- dissociation of adsorbed CH3OH into adsorbed CH3O and H on F-precovered Mo(110) (7.1 F atoms per nm²), slab area 1.12 × 10⁻¹⁴ cm² per cell: optB88-vdW//rev-vdW-DF2 (remark: the same calculation in rev-vdW-DF2 missed its lab check on clean surfaces' barriers; the barrier may be too high, as the path starts above the reactants' lowest state; the layer rearranges into a higher form than its reference, and a lower one may exist) activation barrier from the adsorbed reactant 0.64 eV, reverse activation barrier from the separately adsorbed products 1.71 eV, energy of the transition state less that on the clean surface, both relative to the gas 0.25 eV
- a-InGaZnO (In:Ga:Zn = 1:1:2), O atom (bonded to 2 Ga and 1 Zn; 3.98 Å from the defect) at interstitial H (charge -1; as H on metal; nearest metals Zn at 1.7 Å, Zn at 1.7 Å, Ga at 2.5 Å, Zn at 3.0 Å and Ga at 3.2 Å): r2SCAN (remark: such values missed their lab check; a learned potential made the glass; usually not the lowest form at this charge) quadrupole coupling C_Q of ¹⁷O 4.15 MHz, field-gradient asymmetry η 0.15
- the gas-phase ion-pair formation e⁻ + Ti(NMe2)2(OH)2 → Ti(NMe2)(OH)2⁺ + NMe2⁻ + e⁻: PBE0-D3(BJ)//ωB97X-D3(BJ) (remark: not checked against measurements) thermochemical threshold energy at 0 K 9.09 eV
- complex between the products Si(OCH3)3(CH2CHCH3) and Si(OH)(OSiH3)3 of the gas-phase reaction of Si(OCH3)3(CH2CH2CH3) with Si(O)(OSiH3)3, doublet; second reactant: a molecular model of a non-bridging oxygen, which is an Si-O radical; surface modeled: silica: PW6B95-D3(BJ)//ωB97X-D3(BJ) (remark: not checked against measurements) enthalpy at 298 K relative to the separated reactants -161.0 kJ/mol
- aqueous oxidation of the Si-H bond of Si(OSiH3)3-H (a cluster model of silicon's native oxide) by peracetic acid with HF, stepwise oxidation mechanism, with 3 additional explicit waters, etchant as a preformed complex at 1 M: ωB97M-V/C-PCM//B3LYP-D4 (remark: this method missed its lab check) Gibbs energy of the reactant complex relative to the separated reactants (25 °C) 37.8 kJ/mol, Gibbs energy of the intermediate relative to the separated reactants (adduct, 25 °C) 83.3 kJ/mol, Gibbs energy of the second transition state relative to the separated reactants (H-O forms, Si-H breaks, O-O breaks and 2 H transfers, 25 °C) 121.9 kJ/mol, Gibbs energy of the product complex relative to the separated reactants (25 °C) -417.2 kJ/mol
- the CsCl-type NiAl(110) / one sheet of 2H-TaS2 / CsCl-type NiAl(110) junction, listed from the bottom up, matched at 4:5:4 surface cells, strained by up to 1.4%, each crystal's close-packed rows turned from the last one's by 25° then 25°, taking the sheet's zigzag rows: r2SCAN+rVV10 (remark: an idealized interface) interlayer spacing (between the lower NiAl and the 2H-TaS2) 2.27 Å, shortest Al-S distance (between the lower NiAl and the 2H-TaS2) 2.51 Å, shortest Al-Ta distance (between the lower NiAl and the 2H-TaS2) 3.81 Å, shortest Ni-S distance (between the lower NiAl and the 2H-TaS2) 2.23 Å
- a-Al2O3 surface, F surface density 7.2 nm⁻², reaction Al* + 3 F* + 2 SiI4(g) → Al vacancy + AlFI2(g) + 2 SiFI3(g) at a top Al atom (originally bonded to 2 O and 2 F), periodic surface cell, 1.11 nm² in area: r2SCAN+rVV10 (remark: this method missed its lab check on which materials etch; one patch of a glass that a learned potential made; the surface is metastable, as it has a lower form) overall reaction energy per atom removed 2.82 eV
- Ge(100)-(2×1), with one H on each dimer atom, etch step (*Ge)2(*GeH)GeH + HCl(g) → (*Ge)2(*GeH)GeCl + H2(g) (HCl replacing H), 1.28 nm² cell: r2SCAN+rVV10 length of the new Ge-Cl bond in the product 2.19 Å
- cubic CaF2 (No. 225), Va_F-Va_Ca complex, in the q = -1 charge state: r2SCAN Bader charge of Ca (mean over 3 atoms 4.0 Å from the defect's centre) 1.69 e, Bader charge of Ca (one atom 4.8 Å from the defect's centre) 1.69 e
- gas-phase reaction Al(CH3CH(CH3)O)Cl2 → AlCl2 + CH3CH(CH3)O: optB88-vdW//PBE0-D3(BJ) (remark: not checked against measurements) reaction enthalpy at 298 K 446.0 kJ/mol
- thermal atomic layer deposition of CoAl from Co(CH2CHCH2)(CO)3, followed by Al(CH3)2Cl and then H2, on the mixed Al/Co-terminated CoAl(110) surface, doses: 10 Pa for 2 s then 100 Pa for 10 s then 100 Pa for 10 s, with 5 s purges: a mean-field microkinetic model on r2SCAN+rVV10//rev-vdW-DF2 (worse than guessing on published processes) (remark: this model missed its lab check; growth from the precursor alone may be false; the model has no sink for the precursor's carbon, so any that stays limits growth; the slab's lower magnetic state isn't used; unlimited, CVD-like growth from an endless supply of gas, with solid C favoured) net Al growth per cycle (300 °C) 2.6 atoms/nm², net Co growth per cycle (300 °C) 2.6 atoms/nm², net Al growth per cycle (400 °C) 4.6 atoms/nm², net Co growth per cycle (400 °C) 4.5 atoms/nm²
- gaseous ZrCl(OH)2, name: chlorodihydroxozirconium: ωB97M-V//ωB97X-D3(BJ) change in the cation's energy on relaxing from the neutral's geometry -0.23 eV, change in the anion's energy on relaxing from the neutral's geometry -0.09 eV
- clean Si(111)-2×2 with adatoms, band of the symmetric Si-H stretch of SiH2 bonded to C and Si (one mode per cell) at the reacting site after the step SiH3CH3(g) → SiH2CH3* + H* (at an adatom and the nearest rest atom (bare Si and bare Si)), 1.5 nm² cell: r2SCAN+rVV10 (remark: the product may have lower forms) mean length of the stretching bonds 1.490 Å, Cartesian force constant between the bond's two atoms (along the bond) 16.0 eV/Å²
- an O vacancy with added H near the interface of amorphous Al2O3 on amorphous In3GaZn2O8, 1.3 Å into the amorphous Al2O3 from interface 1: r2SCAN (remark: one site in one model; includes a wider rearrangement of the stack; not checked against measurements) binding energy (positive if bound) relative to a free H atom (charge +1 before and after) 3.66 eV
- a-SiO2 with an OH site density of 4.1 sites/nm², reaction pyrrole → NC4H4* + H* (by N-H scission, opening one of the surface's Si-O bonds), 1.45 nm² supercell, gas pressure 10 Pa: transition-state theory on r2SCAN+rVV10 (remark: this method missed its lab check on sticking probabilities; one patch of a glass that a learned potential made; the adsorbed and transition states count from slightly different forms of the surface; the product can fall back, so it assumes a further step that takes 1 s; the slab has a lower form; with estimated vibrations) log10 of the net rate per site in s⁻¹, ignoring competing reactions (150 °C) -15.4, log10 of the net rate per site in s⁻¹, ignoring competing reactions (250 °C) -13.0, log10 of the net rate per site in s⁻¹, ignoring competing reactions (350 °C) -13.0, log10 of the net rate per site in s⁻¹, ignoring competing reactions (450 °C) -13.1
- C2H2(a) → 2 CH(a) over Ru(10-15): rev-vdW-DF2 (remark: this method missed its lab check) activation barrier from the adsorbed reactant 1.07 eV, energy of the transition state relative to the gas-phase reactant -2.26 eV